Simulation summary

1. O-substituted wurtzite AlN (anion-site fraction 12.5%) with compensating cation vacancies (cation-site fraction 4.17%), stress-free, Al46N42O6 cell: r2SCAN+rVV10 (remark: this method missed its lab check) high-frequency relative permittivity ε$_{∞}$ perpendicular to c 3.97, high-frequency dielectric constant parallel to the c axis 4.15
2. ZnInGaO$_{4}$ (space group #160), Be on the In site, ordered model, charge -1, Be relaxed off the site, no free-carrier scattering, 1e20 defects/cm³, averaged over directions: HSE06 (partly with r2SCAN force constants) + T-matrix and Boltzmann transport (remark: the same calculation in r2SCAN missed its lab check on dopants that give free carriers; the defect's scattering is probably a little low; the real, disordered material conducts heat much less well) phonon thermal conductivity at 300 K with mean free paths limited to 20 nm by boundary scattering 4.97 W m⁻¹ K⁻¹, phonon thermal conductivity at 300 K with mean free paths limited to 100 nm by boundary scattering 8.52 W m⁻¹ K⁻¹, phonon thermal conductivity at 300 K with mean free paths limited to 1000 nm by boundary scattering 14.5 W m⁻¹ K⁻¹
3. gas-phase ion-pair formation e⁻ + CH2OMe → HCHO⁺ + CH3⁻ + e⁻, parent molecule: methoxymethyl radical: PBE0-D3(BJ)//ωB97X-D3(BJ) (remark: not checked against measurements) thermodynamic energy threshold E$_{thr}$ at 0 K 11.25 eV
4. Cu + Y system (two neutral atoms in free space), lowest electronic state found, head-on collision, by centre-of-mass energy: scalar-relativistic MP2 (remark: not checked against measurements) r$_{min}$ at 1 eV 1.847 Å, r$_{min}$ at 1000 eV 0.603 Å, r$_{min}$ at 3000 eV 0.4202 Å
5. Ca + Sr system (two neutral atoms in free space), lowest electronic state found, positive if the Sr end is positive: scalar-relativistic r2SCAN permanent dipole moment (PDM) at R = 2 Å 0.70 D, permanent dipole moment (PDM) at R = 2.2 Å 1.21 D, permanent dipole moment (PDM) at R = 2.4 Å 1.24 D, permanent dipole moment (PDM) at R = 2.6 Å 1.56 D, permanent dipole moment (PDM) at R = 2.8 Å 1.51 D, permanent dipole moment (PDM) at R = 3 Å 0.69 D
6. hydrogen-passivated germanium (110) surface outside the reaction site, reaction SnH3* → SnH* + H2(g) (elimination from an adsorbed fragment; the group's H leaves with one of its own H atoms) at two bonded surface atoms (Ge-SnH3 and Ge-H), 1.36 nm² cell: ωB97M-V//r2SCAN+rVV10 (remark: not checked against measurements; the surface rearranged as it relaxed) E$_{rxn}$ to fully separated products 0.71 eV, ΔE$_{r}$ to the adsorbed product state, prior to desorption 0.59 eV, desorption energy of the gaseous product 0.12 eV
7. Al$_{7}$BN$_{8}$ (space group #8), interstitial H, an ordered alloy, in the growth that favours it most, with chemical potentials relative to the elements of -0.71 eV for H: r2SCAN with HSE06 band edges (remark: a lower state may be missing; not checked against measurements) formation energy E$_{f}$ of the defect with charge +1 for a Fermi level at the top of the valence band -2.00 eV, formation energy E$_{f}$ of the defect with charge 0 for a Fermi level at the top of the valence band 2.07 eV, formation energy E$_{f}$ of the defect with charge -1 for a Fermi level at the top of the valence band 5.05 eV, midgap formation energy 0.54 eV
8. the gas-phase dissociative electron attachment e⁻ + SiFBr2I → SiFBr2⁻ + I: B2GP-PLYP-D3(BJ)//ωB97X-D3(BJ) (remark: not checked against measurements) thermodynamic energy threshold E$_{thr}$ at 0 K 0.18 eV
9. bridged organosilica glass (SiCOH) with 25% CH$_{2}$ and 75% O bridges (simulated as Si$_{32}$C$_{16}$O$_{48}$H$_{32}$), reaction Si-C + HCl → Si-Cl + H-C of one molecule with one Si-C bond, at one 1.87 Å bond picked for a low transition state, with the attacked Si bonded to 2 O and 2 C, and the leaving C to 2 H and 2 Si at angles of 109°, 110° and 111° to the bond: PBE0-D3(BJ) on r2SCAN+rVV10 geometries (remark: the glass is a bond-switching model) theoretical Γ-point band gap of the cell before the molecule is introduced 7.17 eV, theoretical cell bandgap at the Γ point with the molecule adjacent, prior to reaction 7.27 eV, theoretical E$_{g}$ (Γ point, TS) 6.01 eV, theoretical E$_{g}$(Γ) of the product cell 7.25 eV
10. H$_{3}$PO$_{4}$-assisted aqueous Si–N bond hydrolysis at Si(NH$_{2}$)$_{2}$-NH in the cyclic silicon nitride cluster model Si(NH$_{2}$)$_{2}$NH(SiH$_{2}$NH), 3 further explicit waters, etchant at 1 mol/L, an alternative to the lowest path found, associative path: ωB97M-V/SMD//B3LYP-D4 (remark: this method missed its lab check; ωB97M-V's Si-N barriers are far below those from measured etch rates) effective activation Gibbs energy at 25 °C (maximum rise above the lowest preceding minimum, reactants included) 13.5 kJ/mol
11. the gas-phase reaction GaMe2Cl + H2O → GaMeCl(OH) + CH4: PBE0-D3(BJ) (remark: not checked against measurements) heat of reaction at 298 K (ΔH, negative if exothermic) -65.9 kJ/mol, entropy change of the reaction at 298 K and 1 bar -14 J/(mol K)
12. TiCl$_{4}$ on the bare niobium (110) surface, coverage 0.81 per nm², intact: r2SCAN+rVV10 (remark: this method missed its lab check) electronic adsorption energy ΔE$_{ads}$, exothermic negative -5.00 eV
13. the gas-phase reaction Al(C2H5)2I → AlH(C2H5)I + C2H4: RPBE//PBE0-D3(BJ) (remark: the same calculation in ωB97M-V missed its lab check) ΔH$_{rxn}$ at 298 K 101.8 kJ/mol
14. Ru (space group P63/mmc), adsorbed atomic C on the (0001) surface, unreconstructed, with the B step (close-packed, with a triangular microfacet), on the vicinal (01-19) surface with terraces 10.5 Å wide on average, between A and B steps in turn, one C per 8.1 Å of step, with C in the terrace's middle, in an fcc hollow, bonded to 3 Ru of the terrace: DFT-PBEsol vertical distance above the unrelaxed terrace plane 1.03 Å, minimum C-Ru distance 1.92 Å
15. stack of α-In2Se3-type In2S3 (fourfold side down), α-In2Se3-type In2S3 (fourfold side up) and α-In2Se3-type In2S3 (fourfold side down) (bottom to top) in AbBcA BaCcB CaAbC stacking, sites lettered from the bottom, anions in capitals: rev-vdW-DF2 (remark: not checked against measurements) energy of the valence band top measured from the vacuum level above -7.066 eV, E$_{C}$ − E$_{vac}$,top -6.310 eV
16. α-cristobalite SiO$_{2}$(101) slab with 4.9 Si-bound CH$_{3}$ per nm² of surface, F atom (bonded to C of the surface) of reacted ClF3 (split into ClF (with no bond to the surface), CH3F (with CH3 from the slab, with no bond to the surface) and F (on Si)), coverage 0.61 per nm²: r2SCAN ΔSCF on r2SCAN+rVV10 geometries (remark: not checked against measurements; other products may be lower) F 1s core-level shift vs. the mean of the non-equivalent Cl-bonded F sites in gaseous ClF$_{3}$ -1.72 eV, initial-state part of the F 1s shift (relative to F bonded to Cl in gaseous ClF3, the mean over its unlike such atoms) -2.03 eV, final-state (screening) part of the F 1s shift (relative to F bonded to Cl in gaseous ClF3, the mean over its unlike such atoms) 0.31 eV